HSE06 on r2SCAN geometries gives a Zn atom (bonded to 4 O; to 5 O without the defect; 3.57 Å from the defect) at an O vacancy with one H 2.6 Å away (charge -1; as H on metal; the missing O was bonded to 2 In and 1 Zn; the metals nearest to the vacant site are Zn at 1.7 Å, In at 1.7 Å, In at 1.9 Å, In at 3.2 Å and Zn at 3.7 Å) in indium zinc oxide (amorphous, 1 In per 2 Zn) (remark: such values missed their lab check; a learned potential made the glass; metals trap two of the electrons, and in HSE06 such forms are almost never as stable as charge +1) a C_Q(⁶⁷Zn) of -17.5 MHz.
r²SCAN predicts that a Zn atom (bonded to 4 O; 3.32 Å from the defect) at an O vacancy (charge +2; the missing O was bonded to 3 In; nearest metals In at 2.0 Å, In at 2.3 Å, Zn at 3.3 Å, In at 3.3 Å and In at 3.6 Å) in amorphous In-Zn oxide (In:Zn = 2:1) (remark: such values missed their lab check; a learned potential made the glass; the structure isn't a minimum in HSE06; includes a lasting rearrangement of the glass) has a C_Q(⁶⁷Zn) of -16.7 MHz and an EFG asymmetry parameter η of 0.58.